Calculated properties

r²SCAN+rVV10 run on 1L-MoTeS/1L-Mo₀.₅W₀.₅Te₂ finished: interlayer adhesion energy = 18.0 meV Å⁻², interlayer spacing = 3.56 Å, dipole-induced potential step at the interface = 0.221 eV
r²SCAN+rVV10 run on film of MgO(100) on orthorhombic SrZrO₃(010) finished: interfacial work of separation = 1.88 J m-2, shortest interatomic distance across the interface = 2.11 Å, interfacial dipole shift = -0.286 eV